Task: estimate the GGA-PBEsol result for a Cu-on-Ni substitution in CaNi2O5 (Pmmn) (1 in 8) (remark: doubtful).
Answer: substitution energy E_sub 0.57 eV

Q: What does MACE-MPA-0 (machine-learned potential) give for a Sn-on-Ge substitution in A15 GeV3 (1 in 8)?
A: The substitution energy E_sub is 1.19 eV.

Task: estimate the r2SCAN+rVV10 result for a Sn-on-As substitution in AsBa2O6Sc (Fm-3m) (1 in 4).
Answer: substitution energy E_sub 0.50 eV

Q: What does HSE give for a F-on-O substitution in O6RuSrTe (P312) (1 in 18)?
A: The substitution energy E_sub is -0.46 eV.